Computed values

formula & case & theory & remark & result \\
\hline
bare Cu(111) & reaction Hf(MeCp)2Me2 → Hf(MeCp)2Me* + Me* (Hf(MeCp)2Me2 = dimethylbis(methylcyclopentadienyl)hafnium) at a full inhibitor layer of butanethiol (bound by BuSH → C4H9S* + ½ H2; 6.1 per nm²), 1.48 nm² cell & rev-vdW-DF2//r²SCAN+rVV10 & not checked against measurements; a higher saddle may lie on the way; a surface atom is drawn up, over an unknown barrier; from a constrained structure, not a true saddle; the top may be a constrained point on the way into the layer & transition-state energy relative to the separated reactants 3.05 eV; change in transition-state energy due to the inhibitor (inhibited − uninhibited, most favorable site on each) 3.07 eV \\
clean (100) surface of TiN & RuO4 adsorbed on a full inhibitor layer of diethyl sulfide (bound by Et2S → C2H5S* + C2H5*; 2.2 per nm²), 1.78 nm² cell, gas at 10 Pa & transition-state theory on r²SCAN+rVV10 & not checked against measurements; its electronic state is in doubt; with estimated vibrations & log10(equilibrium coverage) of the molecularly adsorbed species at 250 °C, as a fraction of sites and with reactions neglected 0.0 \\
amorphous SiO2 with 4.1 Si-CH3 per nm² & reaction Hf(NEtMe)4 → Hf(NEtMe)3* + NEtMe* (opening one of the surface's Si-O bonds; Hf(NEtMe)4 = tetrakis(ethylmethylamido)hafnium), 1.45 nm² cell, gas at 10 Pa & transition-state theory on HSE06-D3(BJ)//r²SCAN+rVV10 & r2SCAN+rVV10 missed its lab check on sticking probabilities; a lower path may exist; may include the release of crowding strain; one patch of a glass that a learned potential made; the saddle covers only part of the step; the slab may have a lower form & log₁₀ of the net reaction rate per surface site (s⁻¹) at 150 °C, side reactions ignored -19.3; log₁₀ of the net reaction rate per surface site (s⁻¹) at 250 °C, side reactions ignored -17.2; log₁₀ of the net reaction rate per surface site (s⁻¹) at 350 °C, side reactions ignored -15.7; log₁₀ of the net reaction rate per surface site (s⁻¹) at 450 °C, side reactions ignored -14.7 \\
amorphous HfO2 surface with an OH density of 6.7 nm⁻² & reaction [C4H9S]* + HfCp(OMe)3 → OMe* + [C4H9S]Hf(C5H5)(OMe)2 (HfCp(OMe)3 = (cyclopentadienyl)trimethoxohafnium) at a full inhibitor layer of butanethiol (bound by BuSH + OH* → C4H9S* + H2O; 3.3 per nm²), 1.19 nm² cell, gas at 10 Pa & transition-state theory on rev-vdW-DF2//r²SCAN+rVV10 & not checked against measurements; from a constrained structure, not a true saddle; in the adsorbed product the ligand only bridges to the surface; one patch of a glass that a learned potential made; with estimated vibrations & log₁₀ of the net reaction rate per surface site (s⁻¹) at 150 °C, side reactions ignored -6.1; log₁₀ of the net reaction rate per surface site (s⁻¹) at 250 °C, side reactions ignored -6.3; log₁₀ of the net reaction rate per surface site (s⁻¹) at 350 °C, side reactions ignored -6.5 \\
Si(100)-(2×1), with one H on each dimer atom, carrying the product of Si-H* + Ru(tmm)(CO)3 → Si-Ru(CO)3(tmm·H)* & reaction Ru(CO)3(tmm·H)* + H2 → RuH(CO)3* + tmm·H2, 1.18 nm² cell & rev-vdW-DF2//r²SCAN+rVV10 & not checked against measurements; the precursor's own reaction is doubtful & transition-state energy relative to the adsorbed state 1.26 eV; transition-state energy relative to the separated reactants 1.22 eV; energy of the adsorbed products relative to the separated reactants -0.38 eV; ΔE, separated reactants → separated products 0.70 eV; desorption energy E_des of the gas-phase product 1.08 eV \\
clean W(110) surface & reaction C6H13F3NSi* → C3H4F3* + C3H9NSi* at a full inhibitor layer of (dimethylamino)dimethyl(3,3,3-trifluoropropyl)silane (bound by SiMe2(C2H4CF3)(NMe2) → SiC6H13NF3* + CH3*; 1.3 per nm²), 1.48 nm² cell & transition-state theory on r²SCAN+rVV10 & this method missed its lab check on layers' densities and losses; the products may lie far above their lowest places; with estimated vibrations & log10 of the reverse rate constant in s⁻¹ at 250 °C 7.4 \\
β-Si3N4(0001) with 6.0 × 10¹⁴ cm⁻² OH and 6.0 × 10¹⁴ cm⁻² NH & MoCl5 adsorbed on a full inhibitor layer of bis(dimethylamino)dimethylsilane (bound by SiMe2(NMe2)2 + H* → SiC4H12N* + C2H7N; 2.0 per nm²), 1.50 nm² cell & r²SCAN+rVV10 & not checked against measurements; the slab has a lower form & adsorption energy for molecular (undissociated) adsorption, negative if favorable -0.66 eV \\
wz-CoO(0001) with 5.7 bridging OH nm⁻², as a model of the native oxide on cobalt & reaction Ru(EtCp)2 → C14H17Ru* + H* (by C-H scission, and then H2O leaves to the gas; Ru(EtCp)2 = bis(ethylcyclopentadienyl)ruthenium) at a full inhibitor layer of 3-hexyne (bound by hexyne + H* → C6H11*; 2.8 per nm²), 1.40 nm² cell & HSE06-D3(BJ)//r²SCAN+rVV10 & not checked against measurements; from a constrained structure, not a true saddle; the highest top is that of the by-product's leaving; the true top may be higher & transition-state energy relative to the separated reactants 2.32 eV; transition-state energy relative to the adsorbed state 2.97 eV; energy of an earlier top, at which the bonds change (relative to the separated reactants) 2.03 eV \\
Mo(110), with half a layer of O in threefold hollows (2×1) & reaction [C6H6N]* + HfCl4 → Cl* + [C6H6N]HfCl3* at a full inhibitor layer of aniline (bound by aniline → C6H6N* + ½ H2; 3.9 per nm²), 1.82 nm² cell, gas at 10 Pa & transition-state theory on optB88-vdW//r²SCAN+rVV10 & not checked against measurements; from a constrained structure, not a true saddle; the top may be a constrained point on the way into the layer; with estimated vibrations & Arrhenius activation energy for reaction from the adsorbed state (250 °C) 1.38 eV; log10[k(250 °C)/s⁻¹] for the adsorbed precursor state reacting 0.2; log10 of the reverse rate constant in s⁻¹ at 250 °C 0.2; log10 of the reactive sticking coefficient at 250 °C -12.5 \\
clean Pt(111) surface & reaction Ru(acac)3 → C15H20O6Ru* + H* (by C-H scission; Ru(acac)3 = tris(acetylacetonato)ruthenium), 1.67 nm² cell, gas at 10 Pa & transition-state theory on optB88-vdW//r²SCAN+rVV10 & r2SCAN+rVV10 missed its lab check on sticking probabilities; assumes that the H is carried off; its electronic state is in doubt; the adsorbed molecule has a nearly broken bond & log₁₀ of the net reaction rate per surface site (s⁻¹) at 150 °C, side reactions ignored -3.6; log₁₀ of the net reaction rate per surface site (s⁻¹) at 250 °C, side reactions ignored -0.7; log₁₀ of the net reaction rate per surface site (s⁻¹) at 350 °C, side reactions ignored 1.3; log₁₀ of the net reaction rate per surface site (s⁻¹) at 450 °C, side reactions ignored 1.8 \\
clean Ru(0001) surface & reaction Ru(tmm)(CO)3 → Ru(tmm)(CO)2* + CO* (Ru(tmm)(CO)3 = tricarbonyl(trimethylenemethane)ruthenium) at a full inhibitor layer of dichlorodimethylsilane (bound by SiMe2Cl2 → SiC2H5Cl2* + ½ H2; 2.5 per nm²), less one molecule per cell,, 1.57 nm² cell, gas at 10 Pa & transition-state theory on r²SCAN+rVV10 & not checked against measurements; the inhibitors move aside, over an unknown barrier; with estimated vibrations & log₁₀ of the net reaction rate per surface site (s⁻¹) at 150 °C, side reactions ignored 4.2; log₁₀ of the net reaction rate per surface site (s⁻¹) at 250 °C, side reactions ignored 4.2; log₁₀ of the net reaction rate per surface site (s⁻¹) at 350 °C, side reactions ignored 4.1 \\
Si0.5Ge0.5(100):OH,H with OH on Si and H on Ge in each dimer, alternating sides along the row & reaction O-H* + Ru(tmm)(CO)3 → O-Ru(CO)3(tmm·H)* (Ru(tmm)(CO)3 = tricarbonyl(trimethylenemethane)ruthenium), 1.22 nm² cell & r²SCAN+rVV10 & one random arrangement of the alloy & newly formed H-C bond length in the product 1.09 Å; newly formed Ru-O bond length in the product 2.06 Å \\
(0001)-oriented wurtzite ZnO with a hydroxyl-terminated surface carrying 5.6 bridged OH groups/nm² & reaction MoCl5 → MoCl4* + Cl* at a full inhibitor layer of (dimethylamino)trimethylsilane (bound by SiMe3(NMe2) + H* → SiC3H9* + C2H7N; 2.8 per nm²), 1.44 nm² cell & HSE06-D3(BJ)//r²SCAN+rVV10 & not checked against measurements; in the adsorbed product the ligand only bridges to the surface; the polar slab has an unscreened field & energy of the adsorbed products relative to the separated reactants -0.68 eV \\
Cu2O(100) with 5.6 bridging OH per nm² (a model of copper's native oxide), carrying the product of O-H* + CoCp2 → O-Co(C5H5)* + CpH & reaction Co(C5H5)* + H2 → CoH* + CpH, 1.43 nm² cell, gas at 10 Pa & transition-state theory on rev-vdW-DF2//r²SCAN+rVV10 & not checked against measurements; its electronic state is in doubt; the precursor's own reaction is doubtful & −k_B d ln k_des/d(1/T) of the gaseous product at 250 °C 1.78 eV; log10 k in s⁻¹ for the product desorption step at 250 °C 1.1 \\
hydroxylated (0001) face of hexagonal La2O3 at an areal OH density of 10.0 nm⁻² & reaction O-H* + MoO2Cl2 → O-MoOCl2(OH)*, 1.20 nm² cell, gas at 10 Pa & transition-state theory on optB88-vdW//r²SCAN+rVV10 & r2SCAN+rVV10 missed its lab check on sticking probabilities; a higher saddle may lie on the way; includes a surface proton's move; other bonds change too; the product can fall back, so it assumes a further step that takes 1 s; the saddle may be that of another motion; the slab has a lower form; the surface has many forms, and lower ones may exist; with estimated vibrations & log₁₀ of the net reaction rate per surface site (s⁻¹) at 150 °C, side reactions ignored -8.5; log₁₀ of the net reaction rate per surface site (s⁻¹) at 250 °C, side reactions ignored -6.8; log₁₀ of the net reaction rate per surface site (s⁻¹) at 350 °C, side reactions ignored -5.6; log₁₀ of the net reaction rate per surface site (s⁻¹) at 450 °C, side reactions ignored -4.8 \\
bare molybdenum (110) vs. bare amorphous HfO2 & initial uptake of Mo(CO)6 with no inhibitor, precursor at 10 Pa & transition-state theory on rev-vdW-DF2//r²SCAN+rVV10 (no better than guessing on published processes) & this method missed its lab check on sticking probabilities; first steps on ideal surfaces, not a film's selectivity; one patch of a glass that a learned potential made; the limits are for a further step that takes 1 s or no time; this approach missed its lab check on selectivity; uptake on Mo(110) may be too high & log10(r_Mo(110) / r_bare HfO2), lower limit, at 150 °C 1.4; log10(r_Mo(110) / r_bare HfO2), lower limit, at 250 °C 2.1; log10(r_Mo(110) / r_bare HfO2), lower limit, at 350 °C 2.6; upper limit of log10 of the uptake rate on Mo(110) over that on bare HfO2 at 150 °C 7.1; upper limit of log10 of the uptake rate on Mo(110) over that on bare HfO2 at 250 °C 6.7; upper limit of log10 of the uptake rate on Mo(110) over that on bare HfO2 at 350 °C 6.4 \\